{"compound": "hexagonal MoP", "space_group": "P6̄m2", "method": "r2SCAN+SOC", "N(EF) [states/eV per atom]": 0.368, "average Fermi velocity [10⁵ m/s]": 6.423}
{"compound": "tetragonal TiInN₂", "space_group": "P4/mmm", "method": "DFT (LDA)", "N(EF) [states/eV per atom]": 0.421, "average Fermi velocity [10⁵ m/s]": 4.484, "GH [GPa]": 112.5, "E_Hill [GPa]": 290.8, "C11 [GPa]": 439.1, "C12 [GPa]": 143.7}
{"compound": "tetragonal SnGe", "space_group": "I4̄m2", "system": "+2% uniaxial strain along [110], other dimensions held", "method": "DFT-PBEsol", "N(EF) [states/eV per atom]": 0.448, "average Fermi velocity [10⁵ m/s]": 12.63, "E_strained − E_unstrained [meV/atom]": 3.639, "applied uniaxial stress (σ > 0 for tension) [GPa]": 2.529}
{"compound": "orthorhombic CoPt₂Si₆", "space_group": "Immm", "method": "LDA (VWN)", "N(EF) [states/eV per atom]": 0.158}
{"compound": "orthorhombic HfZrN", "space_group": "Cmmm", "system": "at 4 GPa", "method": "LAK", "N(EF) [states/eV per atom]": 0.392}
{"compound": "cubic Ta₂MoGa", "space_group": "Fm3̄m", "system": "on the lattice of Ta2MoHg", "method": "r2SCAN+SOC", "N(EF) [states/eV per atom]": 1.080}
{"compound": "InBP2", "space_group": "R3m", "system": "at 4.5 GPa", "method": "PBE+D3", "N(EF) [states/eV per atom]": 0.134}
{"compound": "monoclinic SrZrC₄", "space_group": "C2/m", "method": "RPBE", "N(EF) [states/eV per atom]": 0.270}
{"compound": "monoclinic PtNiGeSi", "space_group": "P2₁", "system": "+2% biaxial strain in the (100) plane", "method": "DFT-PBEsol", "N(EF) [states/eV per atom]": 0.447, "E_strained − E_unstrained [meV/atom]": 3.928, "⟨σ∥⟩ (tension positive) [GPa]": 2.375}
{"compound": "trigonal Ga₂PSb", "space_group": "P3m1", "system": "on the lattice of Ga2AsSb", "method": "LDA (VWN)", "N(EF) [states/eV per atom]": 0.081}
{"compound": "cubic CaGa₅", "space_group": "F4̄3m", "method": "DFT-PBE", "N(EF) [states/eV per atom]": 0.596}
{"compound": "rhombohedral CaGa₂", "space_group": "R3̄m", "method": "DFT-PBE", "N(EF) [states/eV per atom]": 0.616}
{"compound": "trigonal CdGeN₂", "space_group": "P3m1", "system": "+3% biaxial strain in the (10-10) plane, other dimensions held", "method": "DFT (LDA)", "N(EF) [states/eV per atom]": 0.137, "E_strained − E_unstrained [meV/atom]": 24.27, "⟨σ∥⟩ (tension positive) [GPa]": 8.980}
{"compound": "TaSe₂", "system": "2D slab, on the lattice of TaS2", "method": "DFT-PBE", "N(EF) [states/eV per atom]": 0.729}
{"compound": "monoclinic Pd₂HgAg", "space_group": "C2/m", "system": "+1% biaxial strain in the (010) plane", "method": "DFT-r2SCAN", "N(EF) [states/eV per atom]": 0.433, "E_strained − E_unstrained [meV/atom]": 1.783, "⟨σ∥⟩ (tension positive) [GPa]": 1.854}
{"compound": "NbSiC2", "space_group": "P-4m2", "method": "DFT-PBE", "N(EF) [states/eV per atom]": 0.661, "average Fermi velocity [10⁵ m/s]": 3.431}
{"compound": "tetragonal Mn₂FeCo", "space_group": "P4/mmm", "method": "DFT-PBE", "N(EF) [states/eV per atom]": 0.815, "average Fermi velocity [10⁵ m/s]": 2.585, "spin polarisation near the Fermi level [%]": 76.20, "largest single-site spin moment (m_max) [μ_B]": 2.369}
{"compound": "Cu", "measured": "shear modulus = 48 GPa (bulk), Young's modulus = 123 GPa (fcc), C11 = 169 GPa (cubic, 298 K), C12 = 122.1 GPa (fcc)", "method": "DFT-r2SCAN", "N(EF) [states/eV per atom]": 0.286, "average Fermi velocity [10⁵ m/s]": 11.43, "GH [GPa]": 57.83, "E_Hill [GPa]": 155.3, "C11 [GPa]": 202.6, "C12 [GPa]": 145.1}
{"compound": "orthorhombic CoSBr", "space_group": "Pmmn", "system": "on the lattice of RhSBr", "method": "optB88-vdW", "N(EF) [states/eV per atom]": 0.230}
{"compound": "monoclinic Cd₅Ga₃", "space_group": "C2/m", "system": "on the lattice of Tl5Ga3", "method": "DFT-PBE", "remark": "doubtful", "N(EF) [states/eV per atom]": 0.422}
{"compound": "trigonal NbMoSe₃S", "space_group": "P3m1", "system": "+3% biaxial strain in the (0001) plane", "method": "DFT (LDA)", "N(EF) [states/eV per atom]": 0.529}
{"compound": "ZrNbN2", "space_group": "I41/amd", "system": "+1% biaxial strain in the (001) plane", "method": "WC", "N(EF) [states/eV per atom]": 0.455}
{"compound": "TiN", "measured": "shear modulus = 192 GPa (cubic), Young's modulus = 350 GPa, C11 = 631 GPa (cubic), C12 = 165 GPa (cubic)", "method": "DFT-r2SCAN", "N(EF) [states/eV per atom]": 0.414, "average Fermi velocity [10⁵ m/s]": 7.285, "GH [GPa]": 204.4, "E_Hill [GPa]": 499.0, "C11 [GPa]": 622.8, "C12 [GPa]": 134.7}
{"compound": "1T-NbTe₂", "space_group": "P3̄m1", "method": "DFT-r2SCAN", "N(EF) [states/eV per atom]": 0.610, "average Fermi velocity [10⁵ m/s]": 4.896}
{"compound": "tetragonal PtNi₃Al₄", "space_group": "P4/mmm", "system": "+1.6% biaxial strain in the (001) plane", "method": "DFT-r2SCAN", "N(EF) [states/eV per atom]": 0.399}
{"compound": "GaAlNP", "space_group": "Pmm2", "system": "-1% uniaxial strain along [100]", "method": "DFT-PBE", "N(EF) [states/eV per atom]": 0.044, "E_strained − E_unstrained [meV/atom]": 0.948, "applied uniaxial stress (σ > 0 for tension) [GPa]": -1.902}
{"compound": "Pb", "space_group": "Fm-3m", "measured": "shear modulus = 5.4 GPa (approximate), Young's modulus = 16 GPa (thin rod), C11 = 48.5 GPa (single crystal), C12 = 42.3 GPa (single crystal, 298 K, adiabatic)", "method": "DFT-PBE", "N(EF) [states/eV per atom]": 0.526, "average Fermi velocity [10⁵ m/s]": 13.57, "GH [GPa]": 11.62, "E_Hill [GPa]": 31.74, "C11 [GPa]": 48.27, "C12 [GPa]": 35.12}
{"compound": "HfTaNi2", "space_group": "P4/mmm", "method": "DFT-PBEsol", "N(EF) [states/eV per atom]": 0.976, "average Fermi velocity [10⁵ m/s]": 3.543}
{"compound": "orthorhombic TiMo", "space_group": "Cmmm", "system": "at 4 GPa", "method": "DFT-PBE", "N(EF) [states/eV per atom]": 1.164, "average Fermi velocity [10⁵ m/s]": 4.498}
{"compound": "trigonal YTi₂Si₂", "space_group": "P3̄m1", "method": "DFT-PBE", "N(EF) [states/eV per atom]": 0.712, "spin polarisation near the Fermi level [%]": 10.03, "largest single-site spin moment (m_max) [μ_B]": 0.690}
{"compound": "SnCuO₂", "system": "2D slab", "method": "DFT-PBEsol", "N(EF) [states/eV per atom]": 0.223}
{"compound": "MnCoF4", "space_group": "Cmmm", "system": "+1.6% uniaxial strain along [100]", "method": "DFT-PBE", "N(EF) [states/eV per atom]": 1.310, "spin polarisation near the Fermi level [%]": 100, "largest single-site spin moment (m_max) [μ_B]": 4.320}